Computed values

| crystal | space group | system | functional | remark | lowest optical phonon frequency at Γ (imaginary shown as negative) [cm-1] |
|---|---|---|---|---|---|
| orthorhombic Cd1 N1 Y3 | Pmmm | - | HSE12s | - | 61.31 |
| rhombohedral Ge1 Ni3 Zn3 | R$\bar{3}$m | - | HISS | - | 79.46 |
| Sr3NbSn2O9 | P-3m1 | - | hybrid DFT (HSE06) | doubtful: the run may have ended in a false, metastable or unconverged electronic or spin state | -474.9 |
| trigonal Cu1 La2 | P$\bar{3}$m1 | - | DFT (PBEsol) | - | 53.10 |
| β-lead dioxide | - | uniaxially strained by -0.75% along [100] | SOGGA | - | -28.56 |
| Ag2P2O7 | C2/m | - | HISS | - | -48.87 |
| Mo3AlGa2Sb3 | Fmm2 | -2.4% biaxial strain in the (100) plane, other dimensions held | DFT (PBEsol) | - | 107.7 |
| zincblende mercury selenide | F$\bar{4}$3m | -2% isotropic strain within the (110) plane | PET-OMat-S (machine-learned potential) | - | 118.2 |
| monoclinic ordered PbSe$_{0.2}$Te$_{0.8}$ | C2/m | - | DFT (PBEsol) | - | 36.61 |
| trigonal Hf1 S6 Sn2 | P$\bar{3}$m1 | - | rev-vdW-DF2 | - | 25.54 |
| 1T-platinum ditelluride | - | -2.4% biaxial strain parallel to (0001), zero out-of-plane strain | rev-vdW-DF2 | - | 111.6 |
| rhombohedral ordered LiCdP$_{0.5}$As$_{0.5}$ | R3m | - | SevenNet-l3i5 (machine-learned potential) | - | 50.57 |